Computed values

Q: What does PBEsol on rescaled r2SCAN geometries give for a free-standing 0.22 nm thick (111) film of Rh [Fm-3m] (1 atomic layer)?
A: The max. site magnetic moment is 1.20 μB and the signed sum of atomic magnetic moments in the 1-atom cell is 1.20 μB.

Task: estimate the r2SCAN+rVV10 result for Mo_5 on single-layer MoTe<sub>2</sub> (lowest form found, unreacted with the surface) (remark: this method missed its lab check; an atom lies within the surface; includes the cost of raising sunken adatoms to the surface; the program warned about an electronic state).
Answer: single-atom removal energy, referenced to an isolated adatom on the surface 0.98 eV